Simulation summary

[DFT-r2SCAN] 3C-silicon carbide (space group #216), Gd_Si: Gd–C nearest-neighbour bond length for charge 0 = 2.22 Å, magnitude of the Gd displacement from its lattice site for defect charge 0 = 0.18 Å, Gd–C nearest-neighbour bond length for charge -1 = 2.22 Å, magnitude of the Gd displacement from its lattice site for defect charge -1 = 0.02 Å